Computed values

CdSbSe<sub>2</sub>I in C2/m, monoclinic; rVV10+SOC (remark: doubtful: it includes the strain energy of another functional's geometry); E<sub>f</sub> -0.49 eV per atom
TiRh2Sn in I4/mmm; r2SCAN meta-GGA; E<sub>f</sub> -0.79 eV per atom
ordered NbTe<sub>0.5</sub>Se<sub>2.5</sub> in Pm, monoclinic; TM (remark: doubtful: it includes the strain energy of another functional's geometry); E<sub>f</sub> -0.65 eV per atom
In<sub>8</sub>La<sub>3</sub>Ca in R3m, rhombohedral; DFT (PBEsol); E<sub>f</sub> -0.50 eV per atom
ordered Hf<sub>1.5</sub>Ti<sub>0.5</sub>Pd in P4mm, tetragonal; r2SCAN meta-GGA; E<sub>f</sub> -0.49 eV per atom
HfRhAl in Pnma; vdW-DF3-opt1 (remark: doubtful: it includes the strain energy of another functional's geometry); E<sub>f</sub> -0.87 eV per atom
Y<sub>5</sub>S<sub>6</sub> in C2/m, monoclinic; DFT (PBEsol); E<sub>f</sub> -2.20 eV per atom
Ta2WC3 in I4/mmm; DFT-LDA (remark: doubtful: it includes the strain energy of another functional's geometry); E<sub>f</sub> -0.37 eV per atom
HfSn<sub>2</sub>SiO<sub>6</sub> in R3, rhombohedral; optB88-vdW (remark: doubtful: it includes the strain energy of another functional's geometry); E<sub>f</sub> -2.44 eV per atom
Sc<sub>2</sub>Mg<sub>3</sub>SiO<sub>8</sub> in Cm, monoclinic; MACE-MPA-0+D3(BJ) (machine-learned potential); E<sub>f</sub> -3.19 eV per atom
arsenopyrite-type IrN<sub>2</sub>; HSE06 hybrid DFT; E<sub>f</sub> 0.34 eV per atom
Cs2AgAuBr6 in I4/mmm; r2SCAN meta-GGA; E<sub>f</sub> -1.20 eV per atom
Y<sub>2</sub>C in Fd-3m, cubic; r2SCAN+SOC; E<sub>f</sub> -0.46 eV per atom
ordered CdSe<sub>0.375</sub>S<sub>0.125</sub>Te<sub>0.5</sub> in Pm, monoclinic; MS1 (remark: doubtful: it includes the strain energy of another functional's geometry); E<sub>f</sub> -0.51 eV per atom
AlRuSrO<sub>6</sub> in P312, trigonal; DFT (PBEsol); E<sub>f</sub> -1.92 eV per atom
InSbSe in Pm, monoclinic; r2SCAN+D3(BJ); E<sub>f</sub> -0.41 eV per atom
TiMo2Ge6 in C222; HSE06 hybrid DFT; E<sub>f</sub> -0.24 eV per atom
PdNi<sub>3</sub>Ti<sub>2</sub>Si<sub>2</sub>Ge<sub>2</sub> in C2, monoclinic; PET-OMat-S (machine-learned potential); E<sub>f</sub> -0.48 eV per atom
Al<sub>9</sub>NiTi<sub>2</sub>Pt<sub>3</sub> in R3, rhombohedral; r2SCAN meta-GGA; E<sub>f</sub> -0.59 eV per atom
Sn<sub>4</sub>Y<sub>3</sub> in Cmcm, orthorhombic; DFT-LDA (remark: doubtful: it includes the strain energy of another functional's geometry); E<sub>f</sub> -0.76 eV per atom
IrCr<sub>3</sub>Hf<sub>2</sub> in P6<sub>3</sub>/mmc, hexagonal; DFT (PBEsol); E<sub>f</sub> -0.37 eV per atom
Sn<sub>4</sub>Ag in P4/nbm, tetragonal; HSE06 hybrid DFT (remark: doubtful: it includes the strain energy of another functional's geometry); E<sub>f</sub> 0.11 eV per atom
Al<sub>3</sub>RhMg<sub>2</sub> in P6<sub>3</sub>/mmc, hexagonal; DFT (PBEsol); E<sub>f</sub> -0.42 eV per atom
SnPbSe<sub>2</sub> in R-3m, rhombohedral; DFT (PBEsol); E<sub>f</sub> -0.49 eV per atom
GaZn<sub>2</sub>AgS<sub>4</sub> in I-42m, tetragonal; HSE06 hybrid DFT; E<sub>f</sub> -0.80 eV per atom
Ti<sub>4</sub>Zr<sub>2</sub>HfN<sub>7</sub> in R3m, rhombohedral; rev-vdW-DF2 (remark: doubtful: it includes the strain energy of another functional's geometry); E<sub>f</sub> -1.92 eV per atom
Y<sub>5</sub>LaSb<sub>6</sub> in C2/m, monoclinic; PET-OMAD-S (machine-learned potential); E<sub>f</sub> -1.18 eV per atom
SnMgRb<sub>2</sub>Te<sub>4</sub> in I-42m, tetragonal; DFT (PBEsol); E<sub>f</sub> -0.73 eV per atom
HgBe<sub>3</sub>S<sub>4</sub> in P-43m, cubic; MACE-MPA-0 (machine-learned potential); E<sub>f</sub> -0.71 eV per atom
Cu<sub>5</sub>Rh in P4/mmm, tetragonal; PET-MAD-S 1.6 (machine-learned potential); E<sub>f</sub> 0.04 eV per atom
CsPo in P6<sub>3</sub>/mmc, hexagonal; PBEsol+D3; E<sub>f</sub> -0.86 eV per atom
Mo<sub>3</sub>Ti<sub>2</sub> in R-3m, rhombohedral; HSE06 hybrid DFT (remark: doubtful: it includes the strain energy of another functional's geometry); E<sub>f</sub> -0.11 eV per atom